When Ag3Al2GaS6 (space group P31m) is calculated with HSE06, the Debye characteristic temperature from elastic data is 321.5 K.

When a neutral Zn-on-Cu antisite in Sr2CuZn2Sb3 (space group P63/mmc) (48-atom cell, from the pure elements) is calculated with PBEsol, the formation enthalpy is 0.4 eV.

We ran PET-OMat-S (machine-learned potential) on Ga3Al2N2Sb3 (space group Cm) and found that its E_form is -0.1 eV atom⁻¹.

We ran PBEsol on ordered CuAlSeTe0.5S0.5 (space group P1) (remark: doubtful) and found that its one-third of the trace of the high-frequency dielectric tensor is 8.566 and its mean long-wavelength refractive index is 2.927.

When TlCrVI6 (space group P312) is calculated with MACE-MPA-0 (machine-learned potential), the E_form is -0.6 eV atom⁻¹.

We ran r2SCAN+D3(BJ)-ATM on a 2D slab of CdI2-type calcium diiodide (space group P-3m1) (2L) and found that its calculated direct band gap is 4.768 eV.

We ran PBEsol+U on Nd2Fe2O3Se2 (space group I4/mmm) and found that its calculated bandgap is 0.0 eV.

We ran PET-OMAD-S (machine-learned potential) on Sc5GeSe5 (space group C2/m) and found that its bulk elastic modulus is 66 GPa.

When Ca2Au3Bi (space group P6/mmm) is calculated with r2SCAN (remark: doubtful), the electronic DOS in a window of about ±0.4 eV centered on the Fermi energy is 0.335 states/eV per atom.

When Os substituting for Fe (site 1 of 5) in Fe11Si (space group C2/m) (1 in 33) is calculated with optPBE-vdW (remark: doubtful: it includes the strain energy of another functional's geometry), the energy of substitution is 0.8 eV.

When FeCo4Al3 (space group P4/mmm) is calculated with PET-OMat-S (machine-learned potential), the elastic stiffness constant C44 is 135.8 GPa, the ν_H is 0.259, the isotropic aggregate V_P is 6.753 km s⁻¹, the transverse acoustic velocity v_T in polycrystalline form is 3.853 km s⁻¹ and the Debye characteristic temperature from elastic data is 562.8 K.

We ran HSE06 on a (100) slab of sodium monouranate (Na2UO4) (space group Pbam) (14.2 Å thick) and found that its CBM depth below vacuum is 3.1 eV.

We ran PBEsol on ordered CoGe0.2Si0.8(101) surface (space group P4/m) (9.7 Å thick) and found that its electronic DOS in a window of about ±0.2 eV centered on the Fermi energy is 0.771 states/eV per atom.

When BaLaAl2O6 (space group P4/mmm) is calculated with PBEsol, the volume per atom is 11 Å3/atom.

We ran r2SCAN+D3(BJ)-ATM+SOC on Cd3Se2Te (space group Fdd2) (remark: doubtful: it includes the strain energy of another functional's geometry) and found that its E_form is -0.7 eV atom⁻¹.

When Ti replacing Zr in ZrPdSi (space group Pnma) (1 of 8 replaced) is calculated with HSE06, the energy of substitution is 0.7 eV.

When Au2Al(110) surface (space group Fm-3m) (17.0 Å thick) is calculated with LDA (remark: doubtful: it includes the strain energy of another functional's geometry), the surface energy per unit area is 1.1 J m-2.

We ran DD-RSH-CAM on a neutral Cs vacancy in CsCdCl2Br (space group P4/mmm) (40-atom cell) (remark: doubtful) and found that its total magnetization of the cell is 1 μ_B.

We ran MS-B86bl on the neutral Au vacancy (site 4 of 7) in Au14CuGe (space group Amm2) (32-atom supercell, referenced to the pure elements) (remark: doubtful: it includes the strain energy of another functional's geometry) and found that its formation enthalpy is 0.5 eV.

When a neutral Hg vacancy (site 1 of 2) in Hg3ZrSe2Cl6 (space group P21/c) (24-atom cell) is calculated with LDA, the total magnetization of the cell is 2 μ_B and the maximum site-projected spin moment is 0.796 μ_B.

When Hf3TaS2Te5Se (space group Pm) is calculated with rVV10, the E_form is -0.9 eV atom⁻¹.

We ran PBEsol on LiRhSe2 (space group P-3m1) (remark: doubtful) and found that its low-frequency dielectric constant is 26.

We ran r2SCAN on Hf2Ni3CuAl2 (space group P3m1) and found that its electronic DOS in a window of about ±0.4 eV centered on the Fermi energy is 0.453 states/eV per atom.

We ran PET-MAD-S 1.6+D3(BJ) (machine-learned potential) on ordered Hg0.25Zn0.25Cd0.5S (space group Amm2) and found that its bulk elastic modulus is 63 GPa.

When the neutral Ni vacancy (next to 4 Cu and 8 Ni) in Ni3Cu4 (space group I4/mmm) (35-site supercell, μ_Cu at the Cu-rich limit) is calculated with PBEsol, the formation enthalpy is 1.6 eV.

We ran PBEsol on V6Cr2Mo3In (space group Immm) and found that its isotropic aggregate V_P is 6.188 km s⁻¹, its transverse acoustic velocity v_T in polycrystalline form is 2.971 km s⁻¹ and its Debye characteristic temperature from elastic data is 415.4 K.

When MgGa2GeO6 (space group C2/c) is calculated with r2SCAN, the calculated direct band gap is 2.970 eV.

When Rh replacing Bi in bismuth oxytelluride (Bi2O2Te) (space group I4/mmm) (1 of 10 replaced) is calculated with r2SCAN, the electronic DOS in a window of about ±0.4 eV centered on the Fermi energy is 0.351 states/eV per atom, the DOS spin polarization near E_F is -16.57 %, the total magnetization of the cell is 1.379 μ_B and the maximum site-projected spin moment is 0.694 μ_B.

When Ti2Pd2Sn(10-11) surface (space group R-3m) (11.1 Å thick) is calculated with r2SCAN, the electronic DOS in a window of about ±0.2 eV centered on the Fermi energy is 0.591 states/eV per atom, the DOS spin polarization near E_F is 32.14 % and the maximum site-projected spin moment is 1.261 μ_B.

When Sb replacing Ta in TaWN2 (space group Cmc21) (1 of 8 replaced) is calculated with r2SCAN, the electronic DOS in a window of about ±0.4 eV centered on the Fermi energy is 0.354 states/eV per atom.

We ran PBEsol on InAl2As2Sb (space group I-4m2) (remark: without LO-TO splitting) and found that its ω_max(Γ) is 351 cm-1.

We ran optB88-vdW on Sc substituting for Ti in Ti2Ir6B (space group Fm-3m) (1 in 8) (remark: doubtful: it includes the strain energy of another functional's geometry) and found that its energy of substitution is -0.7 eV.